r2SCAN meta-GGA predicts that an O atom (bonded to 1 In, 1 Ga and 1 Zn; to 2 In, 1 Ga and 1 Zn without the defect; 3.19 Å from the defect) at an O vacancy (charge +2; the missing O was bonded to 2 In and 2 Ga; nearest metals Ga at 2.4 Å, In at 2.5 Å, Ga at 2.6 Å, In at 2.9 Å and In at 3.6 Å) in amorphous In-Ga-Zn oxide (In:Ga:Zn = 2:3:1) (remark: such values missed their lab check; a learned potential made the glass) has a ¹⁷O quadrupole coupling C_Q (eQV_zz/h) of 3.95 MHz and an electric-field-gradient (EFG) asymmetry η of 0.56.